First-principles data

According to r2SCAN meta-GGA, Hf₃Zr₃PtSb₂ in P6̄2m, No. 189 (+0.5% isotropic strain within the (112̄0) plane) has an a-axis length of 7.808 angstrom, a unit-cell parameter c of 3.712 angstrom, a crystal density of 10.62 g/cm^3, a mean NN distance of 2.853 angstrom, a shortest Hf nearest-neighbour distance of 2.675 angstrom and a d_max from Hf to its first coordination shell of 2.679 angstrom.
According to r²SCAN+D3(BJ), C₁₂H₁₀Cl₂HgN₂O₄ in P1̄, No. 2 (pressurized to 1 GPa) (remark: doubtful) has a hole effective mass (harmonic mean over directions) of 1.873 m_e.
At the GGA-PBEsol level, Sr₂Ca₂SiGe in Imma, No. 74 (-1.5% isotropic strain within the (001) plane) shows a V/N of 29.9 Å³/atom.
At the GGA-PBEsol level, CrTi2NbN4 in Cm (spins 120° spiral) shows a calculated VBM–CBM gap of 0.00 eV.
According to TM, Mg₃WAu₁₂ in P4/mmm, No. 123 has an average DOS within approximately ±0.4 eV of the Fermi level of 0.580 states/eV per atom.
According to r2SCAN meta-GGA, Rh₅Ni in Cmmm, No. 65 (lattice fixed to that of Rh₅Pt) has an average DOS within approximately ±0.2 eV of the Fermi level of 1.232 states/eV per atom, a near-EF spin polarization of -4.74 %, a Hill-averaged shear modulus GH of 115.2 GPa, a Hill Young's modulus EH of 289.9 GPa, a maximum local spin moment of 1.027 μ_B and a polycrystalline Poisson's ratio ν (Hill average) of 0.258.
At the r²SCAN+rVV10 level, Hg₆S₂SeTe₃ in Pmmm, No. 47 shows a formation energy from the elements of -0.06 eV per atom.
At the WC level, Hf₂TiRu in P4/mmm, No. 123 shows an average DOS within approximately ±0.2 eV of the Fermi level of 1.315 states/eV per atom and a Fermi-surface average of vF of 2.865 10⁵ m/s.